## α-cristobalite SiO2(101) with 4.9 Q3 silanols per nm², etch step (*CH2)2(*O)SiF + CH3F(g) → (*CH2)(*O)SiF2 + *CH2(CH3) (CH3F breaking the Si-C back bond; CH2 in place of two of the site's O neighbours), periodic surface cell, 1.63 nm² in area
HSE06-D3(BJ)//r²SCAN+rVV10 results
remark: not checked against measurements
adsorption energy before reaction (negative if bound): -0.42 eV
energy of reaction, separated reactants to product: 1.35 eV
lowest reaction energy found among the sites, separated reactants to product: -1.21 eV

## the gas-phase dissociative ionization e⁻ + TaH3 → TaH2⁺ + H + 2 e⁻
r²SCAN-D4//ωB97X-D3(BJ) results
remark: not checked against measurements
E_th (thermochemical, 0 K): 10.60 eV

## MgO(100) (clean surface), Si atom (bonded to 3 H and N, and to O of the surface) of intact adsorbed trisilylamine, adsorbed at a surface density of 0.71 × 10¹⁴ per cm²
r²SCAN ΔSCF on r²SCAN+rVV10 geometries results
remark: its lab check passed, but had no case like this; at best metastable, as a reacted form is lower
Si 2p3/2 binding energy (referenced to the vacuum level of the adsorbate-free surface, calibrated to one measured line): 105.58 eV

## dissociation of adsorbed C2H6 into 2 adsorbed CH3 on Mo(110)
harmonic transition-state theory on r²SCAN+rVV10//rev-vdW-DF2 results
remark: the same calculation in rev-vdW-DF2 missed its lab check on barriers; only an estimate, as no saddle converged
log10 k_f(200 °C) in s⁻¹: -0.2
log10 k_f(300 °C) in s⁻¹: 1.5
log10 k_f(400 °C) in s⁻¹: 2.7
log10(k_rev/s⁻¹) at 300 °C, per site at unit coverages: -7.3
log10 γ at 300 °C, γ = reaction probability per gas-surface collision: -9.9

## reaction Ru(cymene)(chd)* + O* → Ru(cymene)* + cyclo[CH(O)CH2CH2CHCHCH]* on Ru(10-15), chd: 1,3-cyclohexadiene, cymene: p-cymene
RPBE//rev-vdW-DF2 results
remark: the barrier may be far too high, as the path may not begin at the reactant's lowest pose
ΔE‡ from the separately adsorbed reactants: 2.93 eV

## amorphous In-Zn oxide (In:Zn = 1:1), In atom (bonded to 5 O; 3.75 Å from the defect) at an O vacancy (charge +2; the missing O was bonded to 2 In and 2 Zn; nearest metals Zn at 2.1 Å, In at 2.3 Å, In at 2.5 Å, Zn at 3.0 Å and Zn at 3.1 Å)
r²SCAN results
remark: not checked against measurements; a learned potential made the glass; without the cell's charged background, about 0.2 eV higher per unit of positive charge; with the core hole its sign may differ
initial-state chemical shift of the In 1s binding energy from its mean in the defect-free film: -0.24 eV
ΔE_B(In 1s, initial state) with respect to the same site in the defect-free cell: -0.10 eV

## metal-insulator-metal stack of monoclinic (010) HfO2 with (001) TiN electrodes and an additional oxygen dose of 3.7 × 10¹⁴ atoms/cm², O atom (bonded to 4 Hf at 2.09 to 2.50 Å; 4.6 Å into the monoclinic HfO2(010) from the electrode's outer plane) in a stack
r²SCAN ΔSCF results
remark: atoms' shifts narrowly missed their lab check; one small model of the interface; the oxide's binding energies are probably too high
O 1s XPS peak position in binding energy (E_F = 0, calibrated to one measured peak): 530.94 eV

## Cu5 cluster adsorbed on clean GaN(10-10), no reaction with the surface
PBEsol results
remark: the same calculation in r2SCAN+rVV10 missed its lab check
energy of the heaped or upright form less the flat-lying form: 0.33 eV

## Zr-doped polar orthorhombic (Pca2_1) HfO2 with Zr on 50% of cation sites, the dopants filling adjacent cation planes normal to the polar phase's c axis in turn, Hf16Zr16O64 periodic cell, no epitaxial constraint, relaxed lattice
HSE06 on r²SCAN+rVV10 geometries results
theoretical band gap E_g (counting any defect levels): 5.63 eV

## perovskite SrTiO3 with 5 Zr for Ti in 8 formula units, one quasi-random cell, stress-free, space group P1, pseudocubic axes a ≤ b ≤ c, single domain at 0 K and fixed strain
PBEsol results
remark: not checked against measurements; the cell is polar, so this may be a frozen ferroelectric's response; omits the quantum motion that keeps real SrTiO3 non-polar
b-axis relative permittivity between −1 and +1 MV/cm: 70.0
field-induced polarization at 1 MV/cm along the b axis, for the stiffer field polarity: 6.04 μC cm⁻²
volumetric capacitive energy density at 1 MV cm⁻¹ along b, for the field sign giving the smaller induced polarization: 2.95 J/cm³
induced polarisation along the b axis at 1 MV/cm (softer polarity): 6.19 μC cm⁻²
ESD at 1 MV/cm along b (softer bias polarity): 3.03 J/cm³

## Cl2 adsorbed on a free monolayer of MoS2, coverage 0.72 per nm², intact
ωB97M-V//r²SCAN+rVV10 results
remark: not checked against measurements
E_ads (negative for stable adsorption): -0.15 eV

## gaseous nHexNH2, name: hexylamine
binary-encounter-Bethe (BEB) theory on Hartree-Fock orbitals with an ωB97M-V threshold results
remark: not checked against measurements
total EI cross section (10 eV): 0.0811 Å²
total EI cross section (12 eV): 0.348 Å²
total EI cross section (15 eV): 1.80 Å²
total EI cross section (20 eV): 5.69 Å²
total EI cross section (30 eV): 11.8 Å²
total EI cross section (50 eV): 17.1 Å²